| compound | system | functional | isotropic HFCC for ¹³C [MHz] | dipolar part of the ¹³C hyperfine interaction, (A∥ − A$_{iso}$)/2 [MHz] | Voronoi spin population of the atom [electrons] | N$_{s}$↑ − N$_{s}$↓ in the atom's PAW sphere [electrons] | atomic p spin population ρ$_{p}$ (PAW sphere) [electrons] |
|---|---|---|---|---|---|---|---|
| 4H-silicon carbide | point defect V$_{\mathrm{C}}$, 4H polytype, charge -1, spin 1/2, on the quasi-cubic site of C, about Cs symmetry, nucleus: C with 4 Si at 1.86 to 1.89 Å, 1.88 Å from the atom with the most spin, mean of 2 alike | HSE | 5.96 | 1.75 | 0.015 | 0.001 | 0.006 |